First-principles data

amorphous SiO2 film surface with an areal OH density of 4.1/nm², WF6 adsorbed on a full inhibitor layer of (dimethylamino)trimethylsilane (bound by SiMe3(NMe2) + H* → SiC3H9* + C2H7N; 2.8 per nm²), less one molecule per cell,, 1.45 nm² cell by transition-state theory on HSE06-D3(BJ)//r²SCAN+rVV10 (remark: not checked against measurements; one patch of a glass that a learned potential made; the slab has a lower form; with estimated vibrations) -> log10 k_des (k_des in s⁻¹) for desorption of the intact molecule at 250 °C 12.4, log10 k_des (k_des in s⁻¹) for desorption of the intact molecule at 400 °C 13.1